crystal; space group; theory; result
Sc3Os2Al; P4/mmm, No. 123; DFT (r2SCAN); states at the Fermi level 0.45 per eV per atom
Sc6SiTe2; Pnma; DFT (r2SCAN); bulk modulus 75 GPa
LiBaAlAs2; C2/m, No. 12; DFT (r2SCAN); volume 24.2 Å³/atom
Zr2RhSi; Pmc21, No. 26; DFT (r2SCAN); "width of hyperbolic range 0.00 eV; mean interband ε2 from 800 to 2500 nm 43"